When Nb14WMo (space group Cmmm) is calculated with r²SCAN, the orbital-resolved DOS at EF for Nb 4d (eV⁻¹ per Nb atom) is 1.07, the orbital-resolved DOS at EF for W 5d (eV⁻¹ per W atom) is 0.81 and the orbital-resolved DOS at EF for Mo 4d (eV⁻¹ per Mo atom) is 0.79. When orthorhombic BaY5Zn6 (space group Cmmm, No. 65) is calculated with r²SCAN, the orbital-resolved DOS at EF for Ba 5d (eV⁻¹ per Ba atom) is 0.82, the orbital-resolved DOS at EF for Y 4d (eV⁻¹ per Y atom) is 1.06 and the orbital-resolved DOS at EF for Zn 3d (eV⁻¹ per Zn atom) is 0.013. We ran r²SCAN on orthorhombic V12AlGe3 (space group Pmmm, No. 47) and found that its orbital-resolved DOS at EF for V 3d (eV⁻¹ per V atom) is 1.38, its orbital-resolved DOS at EF for Al 3p (eV⁻¹ per Al atom) is 0.33, its orbital-resolved DOS at EF for Ge 4s (eV⁻¹ per Ge atom) is 0.017 and its orbital-resolved DOS at EF for Ge 4p (eV⁻¹ per Ge atom) is 0.17. We ran r²SCAN on tetragonal Sc4HfCo5 (space group P4/mmm, No. 123) and found that its orbital-resolved DOS at EF for Sc 3d (eV⁻¹ per Sc atom) is 0.27, its orbital-resolved DOS at EF for Hf 5d (eV⁻¹ per Hf atom) is 0.37 and its orbital-resolved DOS at EF for Co 3d (eV⁻¹ per Co atom) is 0.16. When tetragonal HfCrSi (space group P4/nmm, No. 129) is calculated with r²SCAN, the orbital-resolved DOS at EF for Hf 5d (eV⁻¹ per Hf atom) is 0.45, the orbital-resolved DOS at EF for Cr 3d (eV⁻¹ per Cr atom) is 0.48 and the orbital-resolved DOS at EF for Si 3p (eV⁻¹ per Si atom) is 0.15. When Ra3Mg2Sb4 (space group C2/m) is calculated with r2SCAN+rVV10, the orbital-resolved DOS at EF for Ra 6d (eV⁻¹ per Ra atom) is 0.079, the orbital-resolved DOS at EF for Sb 5s (eV⁻¹ per Sb atom) is 0.009 and the orbital-resolved DOS at EF for Sb 5p (eV⁻¹ per Sb atom) is 0.11. We ran r²SCAN on rhombohedral La2Au17 (space group R-3m, No. 166) and found that its orbital-resolved DOS at EF for La 5d (eV⁻¹ per La atom) is 0.74, its orbital-resolved DOS at EF for La 4f (eV⁻¹ per La atom) is 0.13 and its orbital-resolved DOS at EF for Au 5d (eV⁻¹ per Au atom) is 0.10. We ran r²SCAN on orthorhombic ordered AgIn1.5Ga4.5 (space group Immm, No. 71) and found that its orbital-resolved DOS at EF for Ag 4d (eV⁻¹ per Ag atom) is 0.060, its orbital-resolved DOS at EF for In 5s (eV⁻¹ per In atom) is 0.16, its orbital-resolved DOS at EF for In 5p (eV⁻¹ per In atom) is 0.21, its orbital-resolved DOS at EF for Ga 4s (eV⁻¹ per Ga atom) is 0.082 and its orbital-resolved DOS at EF for Ga 4p (eV⁻¹ per Ga atom) is 0.27. When tetragonal CaRu2SiAs (space group I4mm, No. 107) is calculated with r²SCAN, the orbital-resolved DOS at EF for Ca 3d (eV⁻¹ per Ca atom) is 0.40, the orbital-resolved DOS at EF for Ru 4d (eV⁻¹ per Ru atom) is 0.77, the orbital-resolved DOS at EF for Si 3p (eV⁻¹ per Si atom) is 0.20, the orbital-resolved DOS at EF for As 4s (eV⁻¹ per As atom) is 0.049 and the orbital-resolved DOS at EF for As 4p (eV⁻¹ per As atom) is 0.23. We ran r²SCAN on SrAu5Al3 (space group Cmcm) and found that its orbital-resolved DOS at EF for Sr 4d (eV⁻¹ per Sr atom) is 0.42, its orbital-resolved DOS at EF for Au 5d (eV⁻¹ per Au atom) is 0.086 and its orbital-resolved DOS at EF for Al 3p (eV⁻¹ per Al atom) is 0.48. We ran r²SCAN on monoclinic Mg2Cu4Zn3 (space group C2/m, No. 12) and found that its orbital-resolved DOS at EF for Cu 3d (eV⁻¹ per Cu atom) is 0.060 and its orbital-resolved DOS at EF for Zn 3d (eV⁻¹ per Zn atom) is 0.006. We ran r²SCAN on Ta3Nb4Co6 (space group R-3m) and found that its orbital-resolved DOS at EF for Ta 5d (eV⁻¹ per Ta atom) is 0.62, its orbital-resolved DOS at EF for Nb 4d (eV⁻¹ per Nb atom) is 0.97 and its orbital-resolved DOS at EF for Co 3d (eV⁻¹ per Co atom) is 0.76. When tetragonal TaVAl2 (space group I4/mmm, No. 139) is calculated with r²SCAN, the orbital-resolved DOS at EF for Ta 5d (eV⁻¹ per Ta atom) is 0.48, the orbital-resolved DOS at EF for V 3d (eV⁻¹ per V atom) is 0.99 and the orbital-resolved DOS at EF for Al 3p (eV⁻¹ per Al atom) is 0.098. When trigonal ZrAgB (space group P-3m1, No. 164) is calculated with r²SCAN, the orbital-resolved DOS at EF for Zr 4d (eV⁻¹ per Zr atom) is 0.70, the orbital-resolved DOS at EF for Ag 4d (eV⁻¹ per Ag atom) is 0.035 and the orbital-resolved DOS at EF for B 2p (eV⁻¹ per B atom) is 0.074. We ran r²SCAN on orthorhombic Y4InAlO (space group Cmcm, No. 63) and found that its orbital-resolved DOS at EF for Y 4d (eV⁻¹ per Y atom) is 0.29, its orbital-resolved DOS at EF for In 5s (eV⁻¹ per In atom) is 0.011, its orbital-resolved DOS at EF for In 5p (eV⁻¹ per In atom) is 0.17, its orbital-resolved DOS at EF for Al 3p (eV⁻¹ per Al atom) is 0.18 and its orbital-resolved DOS at EF for O 2p (eV⁻¹ per O atom) is 0.015. We ran r²SCAN on monoclinic Sr3Pd4Zn2 (space group C2/m, No. 12) and found that its orbital-resolved DOS at EF for Sr 4d (eV⁻¹ per Sr atom) is 0.46, its orbital-resolved DOS at EF for Pd 4d (eV⁻¹ per Pd atom) is 0.17 and its orbital-resolved DOS at EF for Zn 3d (eV⁻¹ per Zn atom) is 0.009. We ran r²SCAN on Mg2ZrRh3 (space group P-3m1) and found that its orbital-resolved DOS at EF for Zr 4d (eV⁻¹ per Zr atom) is 0.31 and its orbital-resolved DOS at EF for Rh 4d (eV⁻¹ per Rh atom) is 0.20. We ran r²SCAN on orthorhombic Sr3AgAu2 (space group Cmmm, No. 65) and found that its orbital-resolved DOS at EF for Sr 4d (eV⁻¹ per Sr atom) is 0.94, its orbital-resolved DOS at EF for Ag 4d (eV⁻¹ per Ag atom) is 0.034 and its orbital-resolved DOS at EF for Au 5d (eV⁻¹ per Au atom) is 0.051. When Ag4BiSb (space group F-43m) is calculated with r²SCAN, the orbital-resolved DOS at EF for Ag 4d (eV⁻¹ per Ag atom) is 0.035, the orbital-resolved DOS at EF for Bi 6s (eV⁻¹ per Bi atom) is 0.024, the orbital-resolved DOS at EF for Bi 6p (eV⁻¹ per Bi atom) is 0.58, the orbital-resolved DOS at EF for Sb 5s (eV⁻¹ per Sb atom) is 0.042 and the orbital-resolved DOS at EF for Sb 5p (eV⁻¹ per Sb atom) is 0.57. We ran r²SCAN on tetragonal ScZr4P5 (space group I4/mmm, No. 139) and found that its orbital-resolved DOS at EF for Sc 3d (eV⁻¹ per Sc atom) is 0.46, its orbital-resolved DOS at EF for Zr 4d (eV⁻¹ per Zr atom) is 0.71 and its orbital-resolved DOS at EF for P 3p (eV⁻¹ per P atom) is 0.11. We ran r²SCAN on Hf4RuRh3 (space group P4/mmm) and found that its orbital-resolved DOS at EF for Hf 5d (eV⁻¹ per Hf atom) is 0.67, its orbital-resolved DOS at EF for Ru 4d (eV⁻¹ per Ru atom) is 0.52 and its orbital-resolved DOS at EF for Rh 4d (eV⁻¹ per Rh atom) is 0.72. We ran r²SCAN on TiPd3In2 (space group Cmmm) and found that its orbital-resolved DOS at EF for Ti 3d (eV⁻¹ per Ti atom) is 0.96, its orbital-resolved DOS at EF for Pd 4d (eV⁻¹ per Pd atom) is 0.16, its orbital-resolved DOS at EF for In 5s (eV⁻¹ per In atom) is 0.049 and its orbital-resolved DOS at EF for In 5p (eV⁻¹ per In atom) is 0.22. We ran r²SCAN on monoclinic Zr3Ni7P4 (space group C2/m, No. 12) and found that its orbital-resolved DOS at EF for Zr 4d (eV⁻¹ per Zr atom) is 0.53, its orbital-resolved DOS at EF for Ni 3d (eV⁻¹ per Ni atom) is 0.51 and its orbital-resolved DOS at EF for P 3p (eV⁻¹ per P atom) is 0.17. When monoclinic SrLa(BO3)2 (space group C2/c, No. 15) is calculated with r²SCAN, the orbital-resolved DOS at EF for Sr 4d (eV⁻¹ per Sr atom) is 0.029, the orbital-resolved DOS at EF for La 5d (eV⁻¹ per La atom) is 0.037, the orbital-resolved DOS at EF for La 4f (eV⁻¹ per La atom) is 0.025, the orbital-resolved DOS at EF for B 2p (eV⁻¹ per B atom) is 0.002 and the orbital-resolved DOS at EF for O 2p (eV⁻¹ per O atom) is 0.34. We ran r²SCAN on MgAlB14 (space group Imma) and found that its orbital-resolved DOS at EF for Al 3p (eV⁻¹ per Al atom) is 0.073 and its orbital-resolved DOS at EF for B 2p (eV⁻¹ per B atom) is 0.054. We ran r²SCAN on CoRhPt6 (space group P4/mmm) and found that its orbital-resolved DOS at EF for Co 3d (eV⁻¹ per Co atom) is 1.68, its orbital-resolved DOS at EF for Rh 4d (eV⁻¹ per Rh atom) is 1.32 and its orbital-resolved DOS at EF for Pt 5d (eV⁻¹ per Pt atom) is 0.78. When tetragonal Ba2PtAg3In4 (space group P-4m2, No. 115) is calculated with r²SCAN, the orbital-resolved DOS at EF for Ba 5d (eV⁻¹ per Ba atom) is 0.62, the orbital-resolved DOS at EF for Pt 5d (eV⁻¹ per Pt atom) is 0.27, the orbital-resolved DOS at EF for Ag 4d (eV⁻¹ per Ag atom) is 0.066, the orbital-resolved DOS at EF for In 5s (eV⁻¹ per In atom) is 0.065 and the orbital-resolved DOS at EF for In 5p (eV⁻¹ per In atom) is 0.77. We ran r²SCAN on tetragonal YNi2Al2 (space group I4/mmm, No. 139) and found that its orbital-resolved DOS at EF for Y 4d (eV⁻¹ per Y atom) is 0.76, its orbital-resolved DOS at EF for Ni 3d (eV⁻¹ per Ni atom) is 0.55 and its orbital-resolved DOS at EF for Al 3p (eV⁻¹ per Al atom) is 0.48. When Mn2CoSn (space group Imm2) is calculated with r²SCAN, the orbital-resolved DOS at EF for Mn 3d (eV⁻¹ per Mn atom) is 0.52, the orbital-resolved DOS at EF for Co 3d (eV⁻¹ per Co atom) is 0.51, the orbital-resolved DOS at EF for Sn 5s (eV⁻¹ per Sn atom) is 0.052 and the orbital-resolved DOS at EF for Sn 5p (eV⁻¹ per Sn atom) is 0.24. When monoclinic RbPbMoO5 (space group C2/c, No. 15) is calculated with r²SCAN, the orbital-resolved DOS at EF for Pb 6s (eV⁻¹ per Pb atom) is 0.15, the orbital-resolved DOS at EF for Pb 6p (eV⁻¹ per Pb atom) is 0.036, the orbital-resolved DOS at EF for Mo 4d (eV⁻¹ per Mo atom) is 0.024 and the orbital-resolved DOS at EF for O 2p (eV⁻¹ per O atom) is 0.047. When orthorhombic VMnGe (space group Pnma, No. 62) is calculated with r²SCAN, the orbital-resolved DOS at EF for V 3d (eV⁻¹ per V atom) is 0.54, the orbital-resolved DOS at EF for Mn 3d (eV⁻¹ per Mn atom) is 0.30, the orbital-resolved DOS at EF for Ge 4s (eV⁻¹ per Ge atom) is 0.006 and the orbital-resolved DOS at EF for Ge 4p (eV⁻¹ per Ge atom) is 0.063. When orthorhombic SrAu4Ga (space group Cmcm, No. 63) is calculated with r²SCAN, the orbital-resolved DOS at EF for Sr 4d (eV⁻¹ per Sr atom) is 0.32, the orbital-resolved DOS at EF for Au 5d (eV⁻¹ per Au atom) is 0.078, the orbital-resolved DOS at EF for Ga 4s (eV⁻¹ per Ga atom) is 0.10 and the orbital-resolved DOS at EF for Ga 4p (eV⁻¹ per Ga atom) is 0.50.